According to HSE06, orthorhombic RuIr2 in Immm, No. 71 has a calculated E_gap of 0.00 eV.
According to PBEsol, cubic RhAg7 in Fm-3m, No. 225 has a bulk elastic modulus of 134 GPa.
According to PBEsol, monoclinic Ga2Al6P6BiSb in Cm, No. 8 has an atomic volume of 22.6 Å3/atom.
At the LDA level, the (010) surface of monoclinic Sc2MnFeCGe2 in Cm, No. 8 (slab thickness = 3.7 Å) (remark: doubtful: it includes the strain energy of another functional's geometry) shows an E_surf of 2.30 J/m².
At the HSE06 level, the (100) surface of Mg4PdAl in I422 (10.1 Å film) (remark: doubtful: it includes the strain energy of another functional's geometry) shows an E_surf of 0.93 J/m².
At the HSE06 level, the neutral magnesium vacancy (V_Mg) (site 1 of 5) in tetragonal Mg12In3Bi in P4/mmm, No. 123 (32-atom host supercell, chemical potentials taken from the elemental phases) (remark: doubtful: it includes the strain energy of another functional's geometry) shows a defect formation enthalpy ΔHf of 0.87 eV.
At the HSE06 level, the (101) surface of tetragonal PtNi8 in I4/mmm, No. 139 (slab thickness = 12.8 Å) (remark: doubtful: it includes the strain energy of another functional's geometry) shows an E_surf of 1.45 J/m².
According to HSE06, the neutral indium vacancy (V_In) (site 2 of 2) in rhombohedral In2Ga5PAs6 in R3m, No. 160 (calculated in a cell of 42 atoms) (remark: doubtful: the moment doesn't fit the electron count, so bands are partly filled on this k-mesh) has a calculated HOMO-LUMO gap of 0.000 eV, a net spin magnetic moment per cell of 1.499 μB and a maximum local spin moment of 0.296 μB.
At the r2SCAN+rVV10 level, antimony substituting for aluminum (Sb_Al) in 3C-AlN (1-in-27 replacement) shows a substitution energy E_sub of 7.96 eV.
At the r2SCAN level, boron substituting for phosphorus (B_P) in cubic PdP3 in Im-3, No. 204 (1-in-24 replacement) shows a substitution energy E_sub of 1.15 eV.
According to PBEsol, a neutral titanium-on-gold antisite (Ti_Au) (next to 2 Au, 2 Ti and 8 Zn) in orthorhombic TiAu2Zn2 in Cmcm, No. 63 (30-atom host supercell, chemical potentials taken from the elemental phases) has a defect formation enthalpy ΔHf of 0.80 eV.
At the HSE06+D3(BJ) level, a sheet of Lu2PbCl2 in R-3m (2 layers) shows a calculated minimum direct energy gap of 1.043 eV.
At the PBEsol level, CrWB2 in I41md shows an atomic volume of 9.3 Å3/atom.
According to HSE06, the (001) surface of tetragonal Sn4S5 in I4/m, No. 87 (slab thickness = 8.3 Å) (remark: doubtful: it includes the strain energy of another functional's geometry) has an E_surf of 0.21 J/m².
According to SG4, niobium substituting for indium (Nb_In) (site 1 of 2) in super-Cmcm InSb (1-in-12 replacement) (remark: doubtful: it includes the strain energy of another functional's geometry) has a substitution energy E_sub of 1.07 eV.
At the PBEsol level, cubic AlVO4 in F-43m, No. 216 shows a bulk elastic modulus of 100 GPa.